First-principles data

Calculations on a Ga atom (bonded to 5 O at 1.89 to 2.01 Å) in low-density amorphous InGaZnO₄ (5.53 g/cm³) (defect-free, melt-quenched sample 6) with LAK on r²SCAN geometries (remark: such values missed their lab check; a learned potential made the glass) yield a quadrupole coupling C_Q of ⁷¹Ga of -7.9 MHz. Calculations on a Ga atom (bonded to 4 O; 2.58 Å from the defect) at an O vacancy holding one H (charge +1; as H on metal; the missing O was bonded to 3 Ga; nearest metals Ga at 1.7 Å, Ga at 2.5 Å, Ga at 2.6 Å, Ga at 3.6 Å and Ga at 3.6 Å) in Ga₂O₃ in the amorphous phase with r2SCAN (remark: such values missed their lab check; a learned potential made the glass; includes a lasting rearrangement of the glass) yield a quadrupole coupling C_Q of ⁷¹Ga of 17.4 MHz and a field-gradient asymmetry η of 0.40.